At the DFT (PBEsol) level, the (100) Pd<sub>3</sub>In<sub>2</sub>As surface (Cmc2<sub>1</sub>) (film 11.6 angstroms in thickness) shows a work function of 4.31 eV.

At the HSE06 hybrid DFT level, the (100) surface of Y2Pd2Ga (P4/mbm) (11.2 Å film) shows a work function of 3.13 eV.

According to DFT (PBEsol), the (10-10) surface of Ca2Zn3Al (P63/mmc) (14.5 Å film) has a work function of 2.88 eV.

According to DFT-LDA, the (001) cubic ZrN surface (film 20.5 angstroms in thickness) has a work function of 2.63 eV. Experiment gives ZrN (Fm-3m) a work function of 3.9 eV.

At the HSE06 hybrid DFT level, the (110) AgTeSe<sub>4</sub> surface (P2/c) (film 11.9 angstroms in thickness) shows a work function of 5.15 eV.

According to HSE12s, the (100) FeCoGa surface (I4mm) (film 7.1 angstroms in thickness) (remark: doubtful) has a work function of 3.62 eV.

According to DFT (PBEsol), the (001) surface of PtS2 (Fd-3m) (7.5 Å film) has a work function of 5.48 eV.

At the r2SCAN+rVV10 level, the (001) Ni<sub>2</sub>AuCu<sub>8</sub> surface (C2/m) (film 16.5 angstroms in thickness) shows a work function of 4.49 eV.

According to r2SCAN+rVV10, the (001) MgV<sub>5</sub>Ru<sub>6</sub> surface (Immm) (film 6.3 angstroms in thickness) has a work function of 4.99 eV.

According to HSE06 hybrid DFT, the (11-20) CaAu<sub>2</sub>Al surface (R-3m) (film 8.9 angstroms in thickness) has a work function of 3.99 eV.

At the DFT (PBEsol) level, a neutral vacancy on the Nb sublattice (V<sub>Nb</sub>) (site 1 of 3) in a sheet of Nb<sub>3</sub>WSe<sub>8</sub> (supercell size: 36 atoms) shows a work function of 5.37 eV.

According to mBEEF, the (10-10) surface of La2Zn3Al6 (P-62m) (6.7 Å film) has a work function of 3.76 eV.

According to r2SCAN meta-GGA, the (110) surface of YScGe2 (Pmc21) (9.4 Å film) has a work function of 3.00 eV.

According to HSE06 hybrid DFT, the (001) AuSn<sub>5</sub>P<sub>4</sub> surface (I4/mmm) (film 13.8 angstroms in thickness) has a work function of 4.08 eV.

At the DFT (PBEsol) level, the (010) surface of NiCuAl (Cmcm) (5.9 Å film) shows a work function of 4.64 eV.

According to HISS, the (10-11) surface of Ti8Ta6Al (R-3) (11.8 Å film) has a work function of 3.57 eV.

At the DFT (PBEsol) level, the (001) TiPdP surface (Pnma) (film 7.3 angstroms in thickness) shows a work function of 3.86 eV.

According to MS0, the (100) MgLaZn<sub>2</sub>In surface (I-4m2) (film 8.8 angstroms in thickness) has a work function of 3.59 eV.

At the vdW-DF3-opt1 level, the (110) YScPd<sub>2</sub> surface (Fm-3m) (film 4.8 angstroms in thickness) shows a work function of 3.29 eV.

At the HSE12 level, the (010) Y<sub>6</sub>C<sub>2</sub>PS<sub>3</sub> surface (C2/m) (film 11.3 angstroms in thickness) shows a work function of 2.13 eV.

According to HSEsol, a 2D sheet of W<sub>2</sub>SnTe<sub>4</sub>Se<sub>2</sub> (remark: doubtful: this k-mesh is coarse for a metal) has a work function of 5.09 eV.

According to HISS, a (0001)-oriented film of Au<sub>8</sub>AgZn<sub>6</sub> (~11 Å thick, indexed on the ordered crystal's axes, outermost Au replaced by Pd) (remark: doubtful: the k-mesh, or the interpolation on it, may be too coarse) has a work function of 4.66 eV.

According to rVV10, a 2D sheet of TaPtSe<sub>3</sub>Te (Cm) (2-layer slab) (remark: doubtful) has a work function of 4.53 eV.

According to DFT (PBEsol), the (100) TiTa<sub>2</sub>W<sub>2</sub>Mo<sub>4</sub> surface (C2/m) (film 6.4 angstroms in thickness) has a work function of 4.41 eV.

According to r2SCAN meta-GGA, the (0001) TaAlSi surface (P3<sub>2</sub>12) (film 9.0 angstroms in thickness) has a work function of 3.99 eV.

According to HISS, the (110) HfPd<sub>5</sub>In<sub>4</sub> surface (P4/mmm) (film 4.7 angstroms in thickness) has a work function of 4.39 eV.

According to DFT (PBEsol), the (001) NaCl-type ScAs surface (film 16.2 angstroms in thickness) has a work function of 4.41 eV.

According to DFT (PBEsol), the (110) surface of Mn2FePdNi2 (P4mm) (5.8 Å film) has a work function of 4.61 eV.

At the DFT (PBEsol) level, the (11-20) HfTi<sub>3</sub>C<sub>2</sub>As<sub>2</sub> surface (P3m1) (film 6.4 angstroms in thickness) shows a work function of 3.93 eV.

According to WC, the (311) Ir<sub>2</sub>Si surface (Fm-3m) (film 11.8 angstroms in thickness) has a work function of 4.97 eV.

According to DFT (PBEsol), the (100) TaNb<sub>10</sub> surface (C2/m) (film 16.2 angstroms in thickness) has a work function of 4.04 eV.

At the HSE06 hybrid DFT level, the (001) surface of HfTiN (C2/m) (9.7 Å film) shows a work function of 3.85 eV.